[DFT (PBEsol)] Ru2CoNiAl4 in P4mm: minimum optical phonon frequency ω_min at the Γ point (imaginary modes negative) = 112.8 1/cm
[DFT (PBEsol)] YScPt2 in P4/mmm: minimum optical phonon frequency ω_min at the Γ point (imaginary modes negative) = 69.56 1/cm
[HSE06 hybrid DFT] TaPt6Pb in P4/mmm: minimum optical phonon frequency ω_min at the Γ point (imaginary modes negative) = 45.63 1/cm
[PET-OMat-S (machine-learned potential)] Pd6NiIn2 in C2/m: minimum optical phonon frequency ω_min at the Γ point (imaginary modes negative) = 52.23 1/cm
[Stillinger-Weber (force field)] Cd5SeTe4 in I-4m2: minimum optical phonon frequency ω_min at the Γ point (imaginary modes negative) = 41.68 1/cm
[PET-MAD-S 1.6 (machine-learned potential)] Pd4Ag2AlZn in P4/mmm: minimum optical phonon frequency ω_min at the Γ point (imaginary modes negative) = 101.5 1/cm
[MACE-MPA-0 (machine-learned potential)] Ba3SSe2 in P-3m1: minimum optical phonon frequency ω_min at the Γ point (imaginary modes negative) = 59.29 1/cm
[MACE-MPA-0 (machine-learned potential)] CaTiN2O8 in C2/m: minimum optical phonon frequency ω_min at the Γ point (imaginary modes negative) = -113.0 1/cm